DFT results

Ca₂Pt₂Al in C2/c | r²SCAN | bulk elastic modulus: 84 GPa